According to MACE-MPA-0 (machine-learned potential), tetragonal Hf$_{4}$N$_{3}$ [I4/mmm] has a heat of formation of -1.61 eV atom⁻¹.